Computed values

| Compound | Symmetry | System | Method | Remark | Result |
|---|---|---|---|---|---|
| an isolated pair of neutral F and Mg atoms | - | lowest electronic state found, spin-unrestricted | scalar-relativistic r²SCAN | the basis may hold a barely bound electron too tightly | number of spin-up minus spin-down electrons with the atoms 0.125 Å apart 1 |
| near-interface N vacancy in Si3N4/Si(111) | - | 1.2 Å into the amorphous Si3N4 from interface 2, at a site bonded to 3 Si, Fermi level at the VBM of Si, against N2 molecules | DFT-HSE06 | one site in one model; not checked against measurements | E_f (q = +1) 3.79 eV; E_f (q = 0) 4.30 eV; E_f (q = -1) 5.30 eV |
| NH3/Ir(111) adsorption system | - | - | RPBE//rev-vdW-DF2 | the same calculation in rev-vdW-DF2 missed its lab check | binding energy to the surface (negative if bound) -0.74 eV |
| YAl3N4 | Cm | interstitial Ni, an ordered alloy | DFT-HSE06 | a lower state may be missing; a further charge may be stable; this method missed its lab check | most positive stable charge 2 e; lowest thermodynamically stable charge state 0.00 e |